Task: estimate the r2SCAN+rVV10 result for ZrRh3(100) on BaO(100), fit 2 (remark: this method failed a lab check: work of separation).
Answer: work per unit area to separate the interface into two free surfaces 1.09 J/m^2